DFT results

## Cs2ThBr3Cl2I [Fmm2, #42]
optB88-vdW results
remark: doubtful: it includes the strain energy of another functional's geometry
mixing energy relative to Cs2ThBr5I and Cs2ThCl5I in the I4mm structure: -0.343 meV/atom